Computed values

low-density a-InGaZnO4 model with ρ = 4.75 g·cm⁻³, Ga atom (bonded to 5 O; to 4 O without the defect; 2.74 Å from the defect) at interstitial H (charge -1; as a hydroxyl; nearest metals Zn at 2.6 Å, In at 2.7 Å, Ga at 2.7 Å, Zn at 2.8 Å and Ga at 2.9 Å) / HSE06 on r2SCAN geometries (remark: such values missed their lab check; a learned potential made the glass; metals trap two of the electrons, and in HSE06 such forms are almost never as stable as charge +1; includes a lasting rearrangement of the glass) / NQCC C_Q for Ga-71 -18.9 MHz